compound & symmetry & system & functional & remark & result \\
\hline
zincblende GaAs & - & C substitutional on As neighboring an As vacancy, defect charge +2, Cs point symmetry & r2SCAN & - & average distance between the defect C and its 3 neighbouring Ga atoms in a supercell of 64 lattice sites sampled at a single k-point 2.027 Å; net integrated spin magnetization 0 μ_B \\
CH$_3$NH_ads on platinum (111) & - & - & rev-vdW-DF2 & - & net QTAIM charge on the adsorbate -0.06 e; work function shift on adsorption at 1 adsorbate per 1.29 nm² -0.69 eV; maximum harmonic vibrational wavenumber of the adsorbate 3314 1/cm \\
a-SiO$_2$ with 4.1 surface OH sites per nm² & - & band of the antisymmetric Si-O stretch of O bonded to two Si (one mode per cell) at the reacting site after the step O-H* + SiH3(NiPr2) → O-SiH3* + HNiPr2, 1.5 nm² surface cell & PBEsol & not checked against measurements; one small patch, and a learned potential made the glass; the product may have lower forms & IR band intensity per simulation cell (electric field along the surface normal) 140 km/mol \\
polar orthorhombic (Pca21) ZrO2 with Ba on 6.25% of the cation sites and Nb on 12.5% of the cation sites & - & stress-free, one quasi-random Zr26Nb4Ba2O64 cell, single domain, axis 1 the long one and 3 along the polarization as counted from fluorite & r2SCAN+rVV10 & not checked against measurements & elastic stiffness coefficient c44 (Voigt notation) 80 GPa; elastic stiffness coefficient c55 (Voigt notation) 75 GPa; elastic stiffness coefficient c66 (Voigt notation) 101 GPa \\
BF3 adsorbed on fluorinated monoclinic ZrO2(-111), with 18.0 F per nm² & - & coverage 0.75 per nm², intact & r2SCAN+rVV10 & not checked against measurements; the surface is metastable, as it has a lower form; a bond of the surface opens & electronic adsorption energy ΔE$_{ads}$, exothermic negative -0.65 eV \\
amorphous organosilicate dielectric (SiCOH) containing one -CH3 group per silicon atom (simulated as Si$_{22}$C$_{22}$O$_{33}$H$_{66}$) & - & reaction Si-CH3 + HBr → Si-Br + CH4 of one molecule with one Si-CH3 bond, at one 1.84 Å bond picked as typical, with the attacked Si bonded to O at 1.62, O at 1.63, O at 1.63 and C at 1.84 Å, and the leaving C to 3 H and 1 Si at angles of 111°, 111° and 111° to the bond, with the molecule beside it, before it reacts & r2SCAN+rVV10 & the glass is a bond-switching model & r(Si_attacked–C_leaving) 1.83 Å; d(Si–Br) between the attacked atom and the Br from the molecule 5.38 Å; separation between the incoming molecule's Br and the transferred H 1.46 Å; r(leaving C···transferred H) 4.31 Å \\
β-Si$_3$N$_4$(0001) terminated with 6.0 OH nm⁻² and 6.0 NH nm⁻² & - & ordered monolayer of the silanetriol C11H24O3Si (O-H* + R-Si(OH)3 → O-Si(OH)2R* + H2O, R = undec-10-enyl), molecules packed at 4 per nm², 2 to a cell & r2SCAN+rVV10 on rev-vdW-DF2 geometries & not checked against measurements; the silanes aren't cross-linked; the uncoated surface has a lower, rebuilt form & ΔE$_{rxn}$ per molecule (vs uncoated surface + gas, negative if favourable) -1.08 eV \\
rhombohedral YOF & R$\bar{3}$m & Rh substitutional on Y & r2SCAN & - & nearest-neighbour distance d$_{NN}$ of Rh (neighbour: O), charge -4 2.06 Å; Rh dopant offset from the lattice site at q = -4 1.20 Å \\